DFT results

Within r²SCAN, Rh$_2$SrP$_2$ [I4/mmm, #139] is found to have a density of 6.38 g/cm³, an energy above competing phases of 50 meV/atom and a states at Fermi level of 0.60 per eV per atom.
ScAgCl$_4$ [P2/c, #13] was studied in r²SCAN+D4, where its energy of formation equals -1.88 eV/atom.
HgPbBr$_3$ [C2/m, #12] was studied in HSE, where its calculated least direct gap equals 2.61 eV.
sulvanite-type TaCu$_3$S$_4$ was studied in r²SCAN, where its calculated band gap equals 2.09 eV. Experiment gives it a band gap of 2.75 eV (sulvanite).
K2Be3As3 [P-62m] was studied in isotropic Eliashberg theory in PBEsol, where its superconducting temperature by isotropic Eliashberg theory equals 3.2 K.
NaLi3SiO4 [P42/m] was studied in r²SCAN, where its net moment equals 0.00 μB/atom.
Li3UO4 [I4/mmm] was studied in r²SCAN+U, where its net moment equals 0.00 μB/atom.
ordered Cd$_{0.5}$Zn$_{0.5}$GeO$_3$ [R$\bar{3}$, #148] was studied in r²SCAN, where its hole mass in the heaviest direction equals 5.07 mₑ, its holes' distance to the next band at their edge equals 0.14 eV, its electrons' least distance to the next band, among the states near their edge equals 2.48 eV, its holes' least distance to the next band, among the states near their edge equals 0.00 eV, its distance from the electrons' edge to the other spin's equals 0.00 eV and its distance from the holes' edge to the other spin's equals 0.00 eV.
Within r²SCAN, Pb$_2$OsZr$_6$ [Cmcm, #63] is found to have a net moment of 0.00 μB/atom.
Within r²SCAN, harmonic, Zn$_2$PN$_3$ [Cmc2$_1$, #36] is found to have a lowest optical phonon at Γ (negative if imaginary) by r2SCAN of 131 cm⁻¹, a highest phonon at Γ without the LO shift by r2SCAN of 991 cm⁻¹, a lowest phonon among the waves that double the cell (negative if imaginary) by r2SCAN of 108 cm⁻¹, a most imaginary phonon (negative, or 0 if there is none) by r2SCAN of 0 cm⁻¹, a top of the phonon spectrum by r2SCAN of 1095 cm⁻¹ and a mean phonon frequency by r2SCAN of 467 cm⁻¹.
BiBa$_2$As$_2$ [Immm, #71] was studied in PBE+D3, where its energy of formation equals -0.92 eV/atom.
Within r²SCAN with spin-orbit coupling, BiTl$_5$O$_4$ [P2/m, #10] is found to have a band gap by r2SCAN with spin-orbit coupling of 0.03 eV.
CaNb2O6 [C2/m] was studied in GGA-PBE, where its static permittivity equals 16.6. Experimentally, CaNb2O6 (Pbcn) has a static permittivity of 22.8 (298 K, component 11, at 5-500 kHz).
Within r²SCAN, Tl$_2$Te$_3$ [Pnma, #62] (remark: without LO-TO splitting) is found to have a top optical phonon of 148 cm-1.
Within GGA-PBE, Ta$_3$HfN$_6$ [C2/m, #12] is found to have an energy of formation of -1.03 eV/atom.
Within r²SCAN, for the best-conducting or the mean polarisation, Mo$_4$TaTi$_2$ [R$\bar{3}$m, #166] (remark: above a zero of ε1 at 1.36 eV that is too damped to count) is found to have an energy of the lowest plasmon for the best-conducting or the mean polarisation of 10.97 eV.
Within r²SCAN+U, Mo$_3$KO$_9$ [C2/m, #12] is found to have a calculated band gap of 0.43 eV.
Mn$_2$Sr$_2$SbAsF$_2$ [P4mm, #99] was studied in r²SCAN, where its holes' distance to the next band at their edge equals 0.00 eV, its electrons' least distance to the next band, among the states near their edge equals 0.00 eV and its holes' least distance to the next band, among the states near their edge equals 0.00 eV.
Cs2PdAuCl5 [P4/mmm] was studied in a calculation of effective masses (r²SCAN on HSE06's structure, without spin-orbit coupling), where its mean hole mass equals 3.48 mₑ, its density-of-states mass of the electrons equals 0.33 mₑ, its electron mass in the lightest direction equals 0.23 mₑ, its electron mass in the heaviest direction equals 0.41 mₑ, its electrons' distance to the next band at their edge equals 2.74 eV and its density-of-states mass of the holes equals 3.38 mₑ.
Within r²SCAN+rVV10, Pb2OSe [P21/m] is found to have a calculated band gap of 0.99 eV.
Within r²SCAN, Nb$_4$TaTe$_4$ [I4/m, #87] is found to have a net moment of 0.00 μB/atom.
Within r²SCAN, SnHf$_2$P [P6$_3$/mmc, #194] is found to have a calculated band gap of 0.00 eV.
Within r²SCAN, for the best-conducting or the mean polarisation, ScRh3Si7 [R-3c] (remark: above a zero of ε1 at 0.32 eV that is too damped to count) is found to have an energy of the lowest plasmon for the best-conducting or the mean polarisation of 20.55 eV.
SrAs [R$\bar{3}$m, #166] (wavelength: 633, thickness: 10) was studied in r²SCAN+rVV10, where its least plasma energy over polarisations equals 0.92 eV, its ratio of the second-greatest to the greatest of the three principal plasma energies equals 0.63, its reflectance at 633 nm equals 42 %, its plasmonic quality −ε1/ε2 at 633 nm equals 0.63, its lightness L* equals 69 and its redness a* equals 0.00.